DFT results

[B2GP-PLYP-D3(BJ)//ωB97X-D3(BJ)] gaseous Sc(NHMe)3, name: tris(methylamido)scandium (remark: not checked against measurements): vertical ionization potential = 8.13 eV, adiabatic ionization potential = 7.57 eV